Computed values

Compound, Space group, Method, ΔHf [eV/atom]
rhombohedral ordered HfAs0.5P0.5, R3m, r2SCAN, -1.30